rev-vdW-DF2 gives an ordered monolayer of the silanetriol C12H28O3Si (O-H* + R-Si(OH)3 → O-Si(OH)2R* + H2O, R = dodecyl) on β-Si₃N₄(0001) with surface densities of 6.0 nm⁻² for OH and 6.0 nm⁻² for NH (remark: not checked against measurements; the silanes aren't cross-linked; the uncoated surface has a lower, rebuilt form; a small difference, which magnifies errors) a ΔE per added molecule (2.00 → 4.00 molecules/nm², ΔE < 0 favorable) of -1.0 eV.

PBEsol ΔSCF on r2SCAN geometries gives the N_{O}–Ta_{Hf} complex in ordered Hf₀.₅Zr₀.₅O₂ in Pc, #7 (polar orthorhombic phase, Hf and Zr in alternate (001) planes, charge +2, on the O site with 2 Hf at 2.04 to 2.13 Å and 1 Zr at 2.17 Å, atom: N with 1 O at 1.55 Å, 1 Ta at 2.13 Å, 1 Hf at 2.18 Å and 1 Zr at 2.33 Å, part of the defect) (remark: such values missed their lab check) a N 1s binding energy minus that of nitrogen substituting for oxygen in charge state -1 of 2.98 eV.

binary-encounter-Bethe (BEB) theory on G0W0 levels//ωB97X-D3(BJ) gives gaseous PtMe2(PMe3) (name: dimethyl(trimethylphosphine)platinum) (remark: not checked against measurements) a total ionisation cross section σ_ion for 50 eV electrons of 28.7 Å², a total ionisation cross section σ_ion for 70 eV electrons of 29.6 Å², a total ionisation cross section σ_ion for 100 eV electrons of 28.3 Å², a total ionisation cross section σ_ion for 200 eV electrons of 22.0 Å², a total ionisation cross section σ_ion for 500 eV electrons of 12.7 Å² and a total ionisation cross section σ_ion for 1000 eV electrons of 7.65 Å².

PBE0-D3(BJ)/SMD//B3LYP-D4 predicts that the aqueous cleavage of the Ga-O bond of Ga(OH)2(H2O)-OGa(OH)2(H2O) (a cluster model of Ga2O3) by two HF (3 further explicit waters, etchant at 1 mol/L, its parts already together, a path on which the metal first binds the new group) (remark: this method missed its lab check; the metal has fewer neighbors than in many solids, so may react far more easily than its film; the metal may hold too few waters; ωB97M-V's barriers on metals are below measured ones; forms with a further bridge, which can be much lower, were left out) has a log10 of the Eyring rate constant per bond (s⁻¹) at 25 °C and 1 M preassociated etchant of 5.9.

transition-state theory with Eckart tunneling on ωB97M-V//ωB97X-D3(BJ) predicts that the gas-phase reaction Hf(CH3)2Cp2 + SiCl(OSiH3)3 → Hf(CH3)2CpCl + Si(OSiH3)3(cyclo[CHCHCHCHCH]) (second reactant: a molecular model of a chloride; surface modeled: silica) (remark: not checked against measurements) has a log10 of the high-pressure-limit rate constant (cm³ molecule⁻¹ s⁻¹) at 100 °C of -38.5, a log10 of the high-pressure-limit rate constant (cm³ molecule⁻¹ s⁻¹) at 200 °C of -34.1, a log10 of the high-pressure-limit rate constant (cm³ molecule⁻¹ s⁻¹) at 300 °C of -31.1 and a log10 of the high-pressure-limit rate constant (cm³ molecule⁻¹ s⁻¹) at 400 °C of -29.1.

rev-vdW-DF2//r2SCAN+rVV10 predicts that CO₂ adsorbate on a clean bixbyite Y₂O₃(111) slab (coverage 0.52 per nm², intact) has a ΔE_ads (negative means binding) of -1.44 eV.

optB86b-vdW predicts that a 4-layer stack of GaSe in AbbA CaaC BccB CbbC stacking (sites lettered from the bottom, anions in capitals) (remark: not checked against measurements) has a fixed lattice constant (a = a_monolayer) of 3.773 Å, a ΔV (top vacuum − bottom vacuum) of 47.1 mV and a perpendicular 2D polarization P⊥ (positive from bottom to top) of 0.417 pC/m.

ωB97M-V//ωB97X-D3(BJ) predicts that the reactant complex of the gas-phase ligand exchange Ti(C2H5)F3 + Zn(C2H5)2 → Ti(C2H5)2F2 + Zn(C2H5)F (singlet) (remark: not checked against measurements) has an enthalpy at 298 K with respect to the infinitely separated reactants of -18.0 kJ mol⁻¹.

HSE06 predicts that the Bi_{Ge}–Oᵢ complex in Ge (net spin 1 μB at charge 0 and 0 μB at charge -1) (remark: one charge is never the lowest (negative U); the pair isn't bound at some charges; such values missed their lab check) has an emission FWHM at 0 K for hole capture in charge state -1 of 0.09 eV.

one-shot HSE06 on r2SCAN+rVV10 orbitals and geometries gives a free-standing (110) film of 6 cation layers cut from rutile (P42/mnm) TiO2 (2×1 cell, bare, doped with 1 Ce for Ti per 38 Å² cell, dopants in the outermost cation layer) (remark: the same calculation in r2SCAN+rVV10 missed its lab check) an energy change on moving Ce from the film's middle to the site, negative if favorable of -0.514 eV per Ce.

ωB97X-D3(BJ) predicts that the transition state of the gas-phase ligand exchange WOF4 + In(CH3)3 → WO(CH3)F3 + In(CH3)2F (singlet path, step 1 of 2) has a distance between the W and F atoms whose bond is broken in the reaction of 1.95 Å, a W-F MBO (bond broken on reaction) of 0.70, a distance between the In and C atoms whose bond is broken in the reaction of 2.28 Å, an In-C MBO (bond broken on reaction) of 0.65, a r(W–C) for the bond made in the reaction of 2.58 Å and a Mayer bond order of the new W–C bond made by the reaction of 0.40.

r2SCAN + T-matrix and Boltzmann transport gives Ir on In's site in ZnInGaO4 in R3m (ordered model, neutral, 1e20 defects/cm³, averaged over directions) (remark: this method missed its lab check; the real, disordered material conducts heat much less well) a LTC at 300 K with the defect modelled solely by its mass difference ΔM of 21.8 W/(m K) and a lattice thermal conductivity at 300 K with defect scattering from force-constant changes only of 22.9 W/(m K).

PBEsol gives the Znᵢ defect in MgO (neutral) a shortest Zn–O distance around Zn (×3) of 1.96 Å, a Zn–O stretching force constant for the 3 nearest O neighbors of 8.2 eV/Å², a nearest-neighbor Zn–Mg distance of 2.11 Å and a radial force constant of the shortest Zn–Mg pair of 14.7 eV/Å².

DD-PBE0 on HSE06 geometries gives the Sr_{Hf}–Y_{Hf} complex in polar orthorhombic HfO₂ in Pca2₁, #29 (charge 0, spin 1/2, about C1 symmetry, nucleus: Sr with 8 O at 2.33 to 2.86 Å, part of the defect, 2.47 Å from the atom with the most spin) (remark: a lower, rearranged state exists; the electron may be partly the host's own) a ⁸⁷Sr QCC (eQV_zz/h) of -87.3 MHz and a net unpaired spin inside the atomic Voronoi polyhedron of 0.000 electrons.

ωB97M-V/SMD//B3LYP-D4 gives Si–Si bond rupture in aqueous medium with HF as the etching species (silicon represented by the cluster Si(SiH₃)(OH)₂–SiH₃) (1 further explicit water, etchant at 1 mol/L, associative path) (remark: this method missed its lab check) a ΔG(separated reactants → reactant complex) at 25 °C of 21.5 kJ mol⁻¹, a Gibbs energy change at 25 °C on going from the separated reactants to transition state 1 (Si-F formation accompanied by 2 H transfers) of 72.0 kJ mol⁻¹, a relative Gibbs energy of the intermediate adduct (25 °C, separated reactants taken as zero) of 50.0 kJ mol⁻¹, a relative Gibbs free energy of transition state 2 at 25 °C (Si–Si bond cleavage and H transfer, separated reactants taken as zero) of 88.6 kJ mol⁻¹ and a product-complex free energy at 25 °C, referenced to the free reactants of -118.2 kJ mol⁻¹.

HSE06 predicts that the Sr_{Li} defect in rhombohedral LiNbO₃ in R3c, #161 (with the pure elements as reservoirs) (remark: not checked against measurements) has a formation energy for EF in the middle of the band gap of -1.60 eV, an energetically most favorable charge state, Fermi level halfway between VBM and CBM of 1 e, a formation energy (charge +1, Fermi level at VBM) of -4.17 eV and a formation energy (charge 0, Fermi level at VBM) of 0.40 eV.

r2SCAN+rVV10 predicts that the band of the antisymmetric deformation of CH3 bonded to N (the lower in wavenumber of 2 such; one mode per cell) at the reacting site before the step NMe2* + H* → HNMe2 (earlier: HNMe2 dissociates at a bond to H) on clean Ir(111) (1.0 nm² cell) (remark: such values missed their lab check in r2SCAN+rVV10) has a harmonic vibrational wavenumber ν̃ of 1383 1/cm and an ω_harm (D in place of H) of 991 1/cm.

HSE06 predicts that V_O containing one H in amorphous In_1Ga_1Mg_1O_x (Fermi level at the conduction band minimum, against ½O2 and ½H2) (remark: a learned potential made the glass; not checked against measurements) has a SD of E_form over sites (charge state +1) of 0.40 eV.

rev-vdW-DF2 gives the reaction Al(C2H5)I2* → AlI2* + C2H5* on Al-terminated D023-ZrAl3(110) (remark: the saddle has no imaginary mode on a rigid slab) a r(Al···C) of the scissile bond in the transition structure of 2.82 Å, a net charge on the adsorbate at the saddle point (Bader partitioning) of -1.34 e and a zero-point vibrational energy correction to the forward reaction barrier of -0.02 eV.

PBEsol (partly with r2SCAN force constants) + T-matrix and Boltzmann transport gives the S_{O} defect in corundum-type Ga₂O₃ (neutral, averaged over directions) (remark: the same calculation in r2SCAN missed its lab check) a lattice thermal conductivity (LTC) with 1 × 10^17 defects/cm^3 at T = 300 K of 15.2 W/(m K), a phonon thermal conductivity at 300 K and a defect density of 1 × 10¹⁸ cm⁻³ of 15.2 W/(m K), a lattice heat conductivity for 1 × 10¹⁹ defects per cubic centimeter at 300 K of 15.1 W/(m K), a kph (300 K, defect conc. 1e20 cm⁻³) of 13.7 W/(m K) and a lattice thermal conductivity κL (300 K, 1e21 defects/cm³) of 9.07 W/(m K).

G0W0@ωB97X-D3(BJ)//ωB97X-D3(BJ) gives gaseous Sn(iPr)(NMe2)2 (name: bis(dimethylamido)(isopropyl)tin) (remark: not checked against measurements) a binding energy of occupied level 25, counted from the highest, with levels of like energy grouped of 20.0 eV, a binding energy of occupied level 26, counted from the highest, with levels of like energy grouped of 22.3 eV, a binding energy of occupied level 27, counted from the highest, with levels of like energy grouped of 22.7 eV, a binding energy of occupied level 28, counted from the highest, with levels of like energy grouped of 24.5 eV and a binding energy of occupied level 29, counted from the highest, with levels of like energy grouped of 27.0 eV.

PBE0-D3(BJ)//ωB97X-D3(BJ) gives the exchange reaction HfH₃I(g) + BH₃(g) → HfH₄(g) + BH₂I(g) (remark: not checked against measurements) a ΔrH(298 K) of 126.0 kJ mol⁻¹.

r²SCAN gives an O atom (bonded to 1 In and 2 Ga; 2.68 Å from the defect) at interstitial H (charge -1; as H on metal; nearest metals In at 1.8 Å, In at 2.0 Å, Ga at 3.2 Å, Zn at 3.3 Å and Ga at 3.5 Å) in amorphous In-Ga-Zn oxide (In:Ga:Zn = 3:1:1) (remark: not checked against measurements; a learned potential made the glass; usually not the lowest form at this charge; without the cell's charged background, about 0.2 eV higher per unit of positive charge; with the core hole its sign may differ) an initial-state ΔBE(O 1s) vs. the O mean in the defect-free film of 0.14 eV and an initial-state contribution to the O 1s binding energy shift, referenced to the same atom with no defect present of -0.12 eV.

HISS predicts that near-interface V_O, amorphous Al₂O₃ on 1L MoS₂ (6.2 Å into the amorphous Al2O3 from interface 1, at a site bonded to 3 Al, Fermi level at the VBM of monolayer MoS2, against O2 molecules) (remark: one site in one model; not checked against measurements) has a defect formation energy in charge state +1 of 4.51 eV and a defect formation energy in charge state 0 of 7.31 eV.

LAK on r2SCAN geometries predicts that a Zn atom (bonded to 4 O; 3.31 Å from the defect) at an O vacancy with one H 3.4 Å away (charge -1; as H on metal; the missing O was bonded to 3 In and 1 Zn; the metals nearest to the vacant site are In at 1.7 Å, Zn at 2.0 Å, Zn at 2.2 Å, Zn at 2.7 Å and Zn at 3.0 Å) in a-In-Zn-O (cation ratio In:Zn = 1:3) (remark: such values missed their lab check; a learned potential made the glass; it may ionize in a larger cell; metals trap two of the electrons, and in HSE06 such forms are almost never as stable as charge +1) has a ⁶⁷Zn quadrupolar coupling constant C_Q of 16.4 MHz.

r²SCAN predicts that the Si_{In}–V_{P} complex in InP (charge +1, Cs symmetry, local vibrational mode: the 4th highest of 5, in a phonon gap) has a modal KE fraction (nearby In, 3rd highest value of 3) of 0.02 and an angle between ⟨111⟩ and the displacement of the defect Si atom of 22 deg.

ωB97M-V//ωB97X-D3(BJ) gives gaseous NiMe2(cod) (name: (1,5-cyclooctadiene)dimethylnickel) (remark: not checked against measurements; the double hybrid and the other functionals disagree) a vertical ionization potential of 6.78 eV and an adiabatic electron affinity of 0.55 eV.

r2SCAN+rVV10 gives Pca2₁ Hf₀.₂₅Zr₀.₇₅O₂ with 6.25% Sc on cation sites, compensated by vacancies on 1.56% of O sites (stress-free, one quasi-random Zr23Hf7Sc2O63 cell) a mean anion polar displacement (fluorite reference) of 0.272 Å.

one-shot HSE06 on r2SCAN+rVV10 orbitals and geometries predicts that a slab model of the monoclinic HfO₂ (1̄11) surface (P21/c, free-standing, 6 cation layers) (bare, doped with 2 Y for Hf and 1 O vacancy per 44 Å² cell, dopants in the middle layers) (remark: not checked against measurements) has an energy of solution of cubic bixbyite Y₂O₃ with formation of monoclinic HfO₂ of 0.789 eV per Y.

harmonic transition-state theory on r2SCAN+rVV10//rev-vdW-DF2 predicts that *Ru(CH₂CHCHCH₂)(CO)₃ + *O → *Ru(CH₂CHCHCH₂)(CO)₂ + *CO₂ on Ru(0001) (remark: the same calculation in rev-vdW-DF2 missed its lab check on barriers; a ligand is bound by another atom than usual; the saddle is only one stage's, and another may be higher; DFT didn't follow the whole path) has a log10 k_fwd (s⁻¹ per site, unit coverages) at 200 °C of -12.6, a log10 k_fwd (s⁻¹ per site, unit coverages) at 300 °C of -8.0 and a log10 k_fwd (s⁻¹ per site, unit coverages) at 400 °C of -4.8.

r²SCAN gives Ge on Ga's site next to interstitial N in wurtzite GaN in P63mc (net spin 1 μB at charge +1 and 0 μB at charge 0) (remark: this method missed its lab check) a (+/0) donor level above the valence band of 1.29 eV and a donor ionization energy (+/0) of 1.08 eV.

transition-state theory on ωB97M-V//r2SCAN+rVV10 gives the reaction SiH4(g) + H* → SiH3* + H2(g) (exchange with a surface group; the molecule's Si atom gives one of its own H atoms to the leaving group, and takes the surface's) at a surface Si atom on H-covered 3C-SiC(001)(2×1) (1.52 nm² cell) (remark: not checked against measurements) a base-10 logarithm of the per-site rate (s⁻¹, per free site) of barrier crossing from the gas at 1 Torr and 1100 °C of -2.5, a base-10 logarithm of the per-site rate (s⁻¹, per free site) of barrier crossing from the gas at 1 Torr and 1350 °C of -1.1 and a base-10 logarithm of the per-site rate (s⁻¹, per free site) of barrier crossing from the gas at 1 Torr and 1600 °C of -0.1.